| Formula | Space group | System | Method | Remark | Mean change in bond length on relaxing from the ideal cut [%] | Largest distance between nuclei across the wire [Å] |
|---|---|---|---|---|---|---|
| tetragonal TiAl<sub>3</sub> | I4/mmm, No. 139 | unsupported nanowire of diameter 1.06 nm with its axis along [001], made, D022 structure, 48 atoms per repeat, as Al36Ti12 | DFT-r2SCAN | partly reconstructed from the ideal cut; magnetic here, unlike the bulk, perhaps spuriously | 2.2 | 9.5 |